## wurtzite GaN (P63mc), Li on Ga's site next to Mg on Ga's site, net spin 1 μB at charge 0 and 2 μB at charge -1, in a metastable form at charge -1
DFT-HSE06 results
remark: such barriers missed their lab check, and real ones can be far lower
classical barrier for electron capture at charge state 0 (configuration-coordinate diagram): 0.08 eV

## β-Si3N4 (P63/m), interstitial O next to interstitial O, net spin 1 μB at charge -1 and 0 μB at charge -2
HISS results
remark: from an extrapolated curve; such barriers missed their lab check, and real ones can be far lower
classical thermal barrier for hole capture from the 1D configuration-coordinate model, starting charge state -2: 0.49 eV